Simulation summary

When a neutral Cd vacancy in Cd3Zn7Al4Se15 (P1) is calculated with r2SCANh, the M_tot(with vacancy) − M_tot(pristine) is 0.00 μ_B. When ZnMo₂O₄ (F-43m, No. 216) (no spin) is calculated with r2SCAN, the density ρ is 6.84 g/cm3 and the E_coh per atom is 5.21 eV atom⁻¹. We ran r2SCAN on Ca₇Mg₂Te₄Se₅ (Imm2, No. 44) and found that its density ρ is 4.13 g/cm3, its energy above the lowest-energy combination of other phases is 53 meV atom⁻¹ and its E_coh per atom is 4.11 eV atom⁻¹. When potassium trivanadate (P2₁/m, No. 11) is calculated with r2SCAN+rVV10, the mean surface energy of the equilibrium morphology is 0.45 J/m², the largest {hkl} Wulff area fraction is 31 %, the flatness of the equilibrium crystal shape is 1.82, the elongation ratio of the Wulff shape is 1.04, the Wadell sphericity of the Wulff polyhedron is 0.87 and the formation energy of a 5 nm nanoparticle is -2.508 eV atom⁻¹. When La3In2Al3O12 (Ia-3d) is calculated with r2SCAN, the density ρ is 5.79 g/cm3 and the E_coh per atom is 6.21 eV atom⁻¹. When Co₆Sn₂B (Fm-3m, No. 225) is calculated with r2SCAN, the density ρ is 9.38 g/cm3, the energy above the lowest-energy combination of other phases is 153 meV atom⁻¹, the E_coh per atom is 4.47 eV atom⁻¹ and the electronic DOS g(EF) is 0.61 per eV per atom. When Zr₃Os₂Cd₂ (I4/mmm, No. 139) is calculated with r2SCAN, the net spin moment is 0.00 μB per atom. When K₇Ga₉S₁₆ (P1, No. 1) is calculated with HSE06, the theoretical minimum direct band gap is 3.71 eV and the theoretical band gap with SOC is 3.37 eV. We ran HSE06 on SiAs2 (Pnma) and found that its theoretical VBM–CBM gap is 1.87 eV. When the (0001) surface of Ta6In3C4 (R3m) is calculated with r2SCAN, the surface formation energy is 0.67 J/m². We ran r2SCAN on the Heusler Ni₂TiGa(211) surface (Fm-3m, No. 225) (no spin) and found that its workfunction is 4.10 eV. When LiMgHf₂B₅ (R-3m, No. 166) is calculated with r2SCAN, the shear elastic modulus is 81 GPa and the Young's modulus is 189 GPa. When CrVO4-type indium phosphate (ion: Cu, by: interstitial, directions: 1) is calculated with r2SCAN (on a learned potential's structures, which DFT didn't relax again where its forces were small, with any size correction from that potential's own relaxations), the interstitial Cu migration barrier along the lowest-energy path is 1.19 eV. We ran r2SCAN+U on BaHg₂F₆ (I4/mmm, No. 139) and found that its ΔEf is -2.44 eV atom⁻¹. We ran r2SCAN+U+rVV10 on CuTaO3 (R-3) and found that its density ρ is 8.42 g/cm3 and its energy above the lowest-energy combination of other phases is 97 meV atom⁻¹. We ran r2SCAN on Ni₁₁Au₆Si (P-3, No. 147) (remark: the magnetic order is undecided) and found that its net spin moment is 0.37 μB per atom.